Simulation summary

DFT (r2SCAN) gives the 99Ru Mössbauer spectrum of Sc8Ru2Ga (Imm2) an isomer shift against Ru metal (Ru) of 0.16 mm/s, a quadrupole coupling (Ru) of 0.52 mm/s, a field gradient Vzz (Ru) of 6.65 ×10²¹ V/m² and a field gradient's asymmetry (Ru) of 0.50.

DFT (r2SCAN) predicts that the 99Ru Mössbauer spectrum of RhRuTiHf (F-43m) has an isomer shift against Ru metal (Ru) of -0.01 mm/s and a quadrupole coupling (Ru) of 0.00 mm/s.

r2SCAN+rVV10 predicts that the 99Ru Mössbauer spectrum of RuBrCl2 (Ama2) has an isomer shift against Ru metal (Ru) of -0.65 mm/s, a quadrupole coupling (Ru) of 0.77 mm/s, a field gradient Vzz (Ru) of 9.94 ×10²¹ V/m² and a field gradient's asymmetry (Ru) of 0.03.

DFT (r2SCAN) predicts that the 99Ru Mössbauer spectrum of RuMn2Ta3 (P4/mmm) has an isomer shift against Ru metal (Ru) of 0.01 mm/s and a quadrupole coupling (Ru) of 0.02 mm/s.

DFT (r2SCAN) predicts that the 99Ru Mössbauer spectrum of Y2Ru3Zn (R-3m) has an isomer shift against Ru metal (Ru) of 0.01 mm/s, a quadrupole coupling (Ru) of -0.36 mm/s, a field gradient Vzz (Ru) of -4.68 ×10²¹ V/m² and a field gradient's asymmetry (Ru) of 0.71.

DFT (r2SCAN) predicts that the 99Ru Mössbauer spectrum of Sr2Ru2Ga3 (C2/m) has an isomer shift against Ru metal (Ru) of -0.32 mm/s, a quadrupole coupling (Ru) of -0.81 mm/s, a field gradient Vzz (Ru) of -10.5 ×10²¹ V/m² and a field gradient's asymmetry (Ru) of 0.63.

DFT (r2SCAN) predicts that the 99Ru Mössbauer spectrum of RuCa2SbO6 (P21/c) has an isomer shift against Ru metal (Ru) of -0.66 mm/s, a quadrupole coupling (Ru) of -1.32 mm/s, a field gradient Vzz (Ru) of -17.1 ×10²¹ V/m² and a field gradient's asymmetry (Ru) of 0.55.

r2SCAN+rVV10 predicts that the 99Ru Mössbauer spectrum of Y3Zr3RuBi2 (P-62m) has an isomer shift against Ru metal (Ru) of 0.30 mm/s, a quadrupole coupling (Ru) of 0.28 mm/s, a field gradient Vzz (Ru) of 3.65 ×10²¹ V/m² and a field gradient's asymmetry (Ru) of 0.00.

DFT (r2SCAN) predicts that the 99Ru Mössbauer spectrum of ZnAuRuSc (Pmmm) has an isomer shift against Ru metal (Ru) of -0.51 mm/s, a quadrupole coupling (Ru) of -0.60 mm/s, a field gradient Vzz (Ru) of -7.74 ×10²¹ V/m² and a field gradient's asymmetry (Ru) of 0.06.

DFT (r2SCAN) predicts that the 99Ru Mössbauer spectrum of RhRuHf2 (Fm-3m) has an isomer shift against Ru metal (Ru) of 0.01 mm/s and a quadrupole coupling (Ru) of 0.00 mm/s.

DFT (r2SCAN) gives the 99Ru Mössbauer spectrum of Ru2Sc3Si4 (C2/m) an isomer shift against Ru metal (Ru) of -0.21 mm/s, a quadrupole coupling (Ru) of 0.39 mm/s, a field gradient Vzz (Ru) of 5.07 ×10²¹ V/m² and a field gradient's asymmetry (Ru) of 0.32.

DFT (r2SCAN) predicts that the 99Ru Mössbauer spectrum of RuSc4Sb (P21/m) has an isomer shift against Ru metal (Ru) of 0.15 mm/s, a quadrupole coupling (Ru) of -0.38 mm/s, a field gradient Vzz (Ru) of -4.86 ×10²¹ V/m² and a field gradient's asymmetry (Ru) of 0.74.

DFT (r2SCAN) predicts that the 99Ru Mössbauer spectrum of PdRh4Ru (P4/mmm) has an isomer shift against Ru metal (Ru) of -0.04 mm/s, a quadrupole coupling (Ru) of -0.09 mm/s, a field gradient Vzz (Ru) of -1.17 ×10²¹ V/m² and a field gradient's asymmetry (Ru) of 0.00.

DFT (r2SCAN) predicts that the 99Ru Mössbauer spectrum of RhRuTa2 (I4/mmm) has an isomer shift against Ru metal (Ru) of 0.05 mm/s, a quadrupole coupling (Ru) of 0.08 mm/s, a field gradient Vzz (Ru) of 1.06 ×10²¹ V/m² and a field gradient's asymmetry (Ru) of 0.00.

DFT (r2SCAN) gives the 99Ru Mössbauer spectrum of Sn4Cu3RuLa2 (P-4m2) an isomer shift against Ru metal (Ru) of -0.48 mm/s, a quadrupole coupling (Ru) of -0.52 mm/s, a field gradient Vzz (Ru) of -6.69 ×10²¹ V/m² and a field gradient's asymmetry (Ru) of 0.00.

DFT (r2SCAN) predicts that the 99Ru Mössbauer spectrum of RuTc3 (P63/mmc) has an isomer shift against Ru metal (Ru) of 0.09 mm/s, a quadrupole coupling (Ru) of -0.05 mm/s, a field gradient Vzz (Ru) of -0.59 ×10²¹ V/m² and a field gradient's asymmetry (Ru) of 0.00.

DFT (r2SCAN) predicts that the 99Ru Mössbauer spectrum of RuCoLiF6 (P-31c) has an isomer shift against Ru metal (Ru) of -0.81 mm/s, a quadrupole coupling (Ru) of 1.47 mm/s, a field gradient Vzz (Ru) of 19.0 ×10²¹ V/m² and a field gradient's asymmetry (Ru) of 0.00.

DFT (r2SCAN) gives the 99Ru Mössbauer spectrum of RuTcZr2 (Fm-3m) an isomer shift against Ru metal (Ru) of -0.02 mm/s and a quadrupole coupling (Ru) of 0.00 mm/s.

DFT (r2SCAN) gives the 99Ru Mössbauer spectrum of InRuLa (Pnma) an isomer shift against Ru metal (Ru) of -0.27 mm/s, a quadrupole coupling (Ru) of -0.68 mm/s, a field gradient Vzz (Ru) of -8.74 ×10²¹ V/m² and a field gradient's asymmetry (Ru) of 0.01.

DFT (r2SCAN) predicts that the 99Ru Mössbauer spectrum of YTa2Ru2 (I4/mmm) has an isomer shift against Ru metal (Ru) of 0.42 mm/s, a quadrupole coupling (Ru) of -0.59 mm/s, a field gradient Vzz (Ru) of -7.63 ×10²¹ V/m² and a field gradient's asymmetry (Ru) of 0.00.

DFT (r2SCAN) predicts that the 99Ru Mössbauer spectrum of RuRh2MgO6 (R3) has an isomer shift against Ru metal (Ru) of -0.33 mm/s, a quadrupole coupling (Ru) of 1.38 mm/s, a field gradient Vzz (Ru) of 17.8 ×10²¹ V/m² and a field gradient's asymmetry (Ru) of 0.17.

DFT (r2SCAN) predicts that the 99Ru Mössbauer spectrum of GaRu2 (I4/mmm) has an isomer shift against Ru metal (Ru) of -0.17 mm/s, a quadrupole coupling (Ru) of -0.09 mm/s, a field gradient Vzz (Ru) of -1.19 ×10²¹ V/m² and a field gradient's asymmetry (Ru) of 0.00.

DFT (r2SCAN) gives the 99Ru Mössbauer spectrum of RuNiCaP2 (I-4m2) an isomer shift against Ru metal (Ru) of -0.40 mm/s, a quadrupole coupling (Ru) of -0.18 mm/s, a field gradient Vzz (Ru) of -2.28 ×10²¹ V/m² and a field gradient's asymmetry (Ru) of 0.00.

DFT (r2SCAN) predicts that the 99Ru Mössbauer spectrum of RuScY (I4mm) has an isomer shift against Ru metal (Ru) of 0.01 mm/s, a quadrupole coupling (Ru) of 0.50 mm/s, a field gradient Vzz (Ru) of 6.44 ×10²¹ V/m² and a field gradient's asymmetry (Ru) of 0.00.